bixbyite In2O3 [Ia-3], Ti on In's site next to Zn on In's site, charge +1, spin 1/2, on the In site with 6 O at a mean 2.19 Å and the In site with 6 O at a mean 2.19 Å, about C1 symmetry, nucleus: O with 3 In at 2.16 to 2.26 Å, with the most spin by PBEsol on HSE06 geometries (remark: a lower, rearranged state exists) => ¹⁷O Fermi contact term -23.3 MHz, A_dip(¹⁷O) (A∥ = A_iso + 2A_dip) -81.6 MHz, ¹⁷O quadrupole coupling constant -6.92 MHz, Voronoi atomic spin population ρ 0.555 electrons